Computed values

r²SCAN with semicore states run on amorphous indium-gallium oxide (2:1 In:Ga), O atom (bonded to 4 In at 2.20 to 2.23 Å), quenched structure 6, no defects (remark: such values missed their lab check; a learned potential made the glass; the sign means little, as η is near 1) finished: ¹⁷O quadrupolar coupling constant C_Q = 3.30 MHz
r²SCAN run on non-crystalline In–Ga–Zn oxide with [In]:[Ga]:[Zn] = 2:3:1, O atom (neighbours Ga at 1.92 Å (which has 4 O), Ga at 1.95 Å (5 O), In at 2.19 Å (6 O), Zn at 2.39 Å (4 O); 2.42 Å from the defect) at interstitial H (charge -1; as H on metal; nearest metals Zn at 1.7 Å, Ga at 2.0 Å, In at 2.2 Å, In at 2.3 Å and Zn at 2.9 Å) (remark: such values missed their lab check; a learned potential made the glass; usually not the lowest form at this charge) finished: ¹⁷O quadrupolar coupling constant C_Q = 4.57 MHz, EFG asymmetry parameter η = 0.64
r²SCAN with semicore states run on amorphous indium-zinc oxide (2:1 In:Zn), O atom (bonded to 4 In at 2.20 to 2.33 Å), quenched structure 4, no defects (remark: such values missed their lab check; a learned potential made the glass) finished: ¹⁷O quadrupolar coupling constant C_Q = -1.93 MHz
r²SCAN run on amorphous Ga₂O₃, O atom (bonded to 3 Ga; 3.80 Å from the defect) at interstitial H (charge -1; as H on metal; nearest metals Ga at 1.7 Å, Ga at 1.8 Å, Ga at 2.6 Å, Ga at 2.9 Å and Ga at 3.2 Å) (remark: such values missed their lab check; a learned potential made the glass; usually not the lowest form at this charge; the sign means little, as η is near 1) finished: ¹⁷O quadrupolar coupling constant C_Q = -5.01 MHz, EFG asymmetry parameter η = 0.99
HSE06 on r²SCAN geometries run on non-crystalline In–Ga–Zn oxide with [In]:[Ga]:[Zn] = 1:3:6, O atom (bonded to 2 Ga and 2 Zn; 3.00 Å from the defect) at interstitial H (charge -1; as H on metal; nearest metals Zn at 1.7 Å, Zn at 1.9 Å, Zn at 2.0 Å, Zn at 3.1 Å and Zn at 3.4 Å) (remark: such values missed their lab check; a learned potential made the glass; usually not the lowest form at this charge; includes a lasting rearrangement of the glass) finished: ¹⁷O quadrupolar coupling constant C_Q = -2.29 MHz
LAK on r²SCAN geometries run on amorphous gallium-zinc oxide (1:5 Ga:Zn), O atom (bonded to 1 Ga and 3 Zn; 3.26 Å from the defect) at interstitial H (charge -1; as H on metal; nearest metals Zn at 1.6 Å, Ga at 2.6 Å, Zn at 2.7 Å, Zn at 3.0 Å and Ga at 3.0 Å) (remark: such values missed their lab check; a learned potential made the glass; usually not the lowest form at this charge; includes a lasting rearrangement of the glass) finished: ¹⁷O quadrupolar coupling constant C_Q = 2.57 MHz
LAK on r²SCAN geometries run on amorphous In₂O₃, O atom (bonded to 3 In; 2.85 Å from the defect) at interstitial H (charge -1; as a hydroxyl; nearest metals In at 2.5 Å, In at 2.6 Å, In at 2.7 Å, In at 2.8 Å and In at 2.9 Å) (remark: such values missed their lab check; a learned potential made the glass; it may ionize in a larger cell; metals trap two of the electrons, and in HSE06 such forms are almost never as stable as charge +1; includes a lasting rearrangement of the glass; the sign means little, as η is near 1) finished: ¹⁷O quadrupolar coupling constant C_Q = -4.16 MHz
LAK on r²SCAN geometries run on amorphous indium-gallium oxide (1:5 In:Ga), O atom (neighbours Ga at 1.85 Å (which has 4 O), Ga at 1.91 Å (5 O), Ga at 2.10 Å (5 O); 2.45 Å from the defect) at interstitial H (charge -1; as H on metal; nearest metals Ga at 1.5 Å, Ga at 2.6 Å, Ga at 2.7 Å, In at 2.8 Å and Ga at 3.1 Å) (remark: such values missed their lab check; a learned potential made the glass; usually not the lowest form at this charge; includes a lasting rearrangement of the glass) finished: ¹⁷O quadrupolar coupling constant C_Q = 5.55 MHz, EFG asymmetry parameter η = 0.63
r²SCAN run on non-crystalline In–Ga–Zn oxide with [In]:[Ga]:[Zn] = 2:1:2, O atom (bonded to 2 In and 1 Zn; to 3 In and 1 Zn without the defect; 3.48 Å from the defect) at an O vacancy (charge +2; the missing O was bonded to 2 In, 1 Ga and 1 Zn; nearest metals Ga at 1.6 Å, Zn at 2.1 Å, In at 2.6 Å, In at 2.8 Å and Zn at 3.4 Å) (remark: such values missed their lab check; a learned potential made the glass) finished: ¹⁷O quadrupolar coupling constant C_Q = 5.59 MHz, EFG asymmetry parameter η = 0.47
r²SCAN run on non-crystalline In–Ga–Zn oxide with [In]:[Ga]:[Zn] = 4:2:3, O atom (bonded to 4 In; 3.97 Å from the defect) at an O vacancy with one H 3.4 Å away (charge -1; as H on metal; the missing O was bonded to 1 In, 1 Ga and 2 Zn; the metals nearest to the vacant site are In at 1.4 Å, In at 2.1 Å, In at 2.1 Å, Zn at 3.0 Å and Ga at 3.4 Å) (remark: such values missed their lab check; a learned potential made the glass; metals trap two of the electrons, and in HSE06 such forms are almost never as stable as charge +1) finished: ¹⁷O quadrupolar coupling constant C_Q = 2.35 MHz, EFG asymmetry parameter η = 0.26
r²SCAN run on amorphous indium-zinc oxide (1:2 In:Zn), O atom (bonded to 1 In and 3 Zn; 2.71 Å from the defect) at interstitial H (charge +1; as a hydroxyl; nearest metals Zn at 2.5 Å, In at 2.6 Å, Zn at 2.6 Å, Zn at 2.6 Å and In at 3.0 Å) (remark: such values missed their lab check; a learned potential made the glass; includes a lasting rearrangement of the glass) finished: ¹⁷O quadrupolar coupling constant C_Q = 3.19 MHz, EFG asymmetry parameter η = 0.69
LAK on r²SCAN geometries run on amorphous indium-zinc oxide (5:1 In:Zn), O atom (bonded to 4 In; 3.49 Å from the defect) at an O vacancy with one H 2.3 Å away (charge -1; as H on metal; the missing O was bonded to 1 In and 2 Zn; the metals nearest to the vacant site are Zn at 1.5 Å, Zn at 1.6 Å, In at 1.8 Å, In at 3.0 Å and In at 3.7 Å) (remark: such values missed their lab check; a learned potential made the glass; it may ionize in a larger cell; metals trap two of the electrons, and in HSE06 such forms are almost never as stable as charge +1) finished: ¹⁷O quadrupolar coupling constant C_Q = 2.99 MHz
HSE06 on r²SCAN geometries run on amorphous In-Ga-Zn oxide (In:Ga:Zn = 2:1:3), O atom (bonded to 1 In, 1 Ga and 2 Zn; 3.15 Å from the defect) at an O vacancy (charge 0; the missing O was bonded to 2 In and 2 Zn; nearest metals In at 1.3 Å, Zn at 2.1 Å, In at 2.4 Å, Zn at 3.1 Å and Zn at 3.1 Å) (remark: such values missed their lab check; a learned potential made the glass) finished: ¹⁷O quadrupolar coupling constant C_Q = 2.61 MHz
r²SCAN run on amorphous In-Ga-Zn oxide (In:Ga:Zn = 1:4:1), O atom (bonded to 1 In, 1 Ga and 1 Zn; 3.48 Å from the defect) at an O vacancy holding one H (charge -1; as H on metal; the missing O was bonded to 3 Ga; nearest metals Ga at 1.6 Å, Ga at 1.7 Å, Ga at 2.1 Å, Ga at 3.4 Å and Ga at 3.5 Å) (remark: such values missed their lab check; a learned potential made the glass; metals trap two of the electrons, and in HSE06 such forms are almost never as stable as charge +1) finished: ¹⁷O quadrupolar coupling constant C_Q = 5.35 MHz, EFG asymmetry parameter η = 0.38
HSE06 on r²SCAN geometries run on amorphous gallium-zinc oxide (1:2 Ga:Zn), O atom (bonded to 2 Ga and 1 Zn; 3.06 Å from the defect) at interstitial H (charge -1; as H on metal; nearest metals Zn at 1.6 Å, Zn at 1.7 Å, Zn at 2.9 Å, Zn at 3.1 Å and Ga at 3.2 Å) (remark: such values missed their lab check; a learned potential made the glass; usually not the lowest form at this charge) finished: ¹⁷O quadrupolar coupling constant C_Q = 4.19 MHz
LAK on r²SCAN geometries run on amorphous gallium-zinc oxide (2:1 Ga:Zn), O atom (bonded to 1 Ga and 3 Zn at 1.91 to 2.02 Å), quenched structure 4, no defects (remark: such values missed their lab check; a learned potential made the glass) finished: ¹⁷O quadrupolar coupling constant C_Q = 2.39 MHz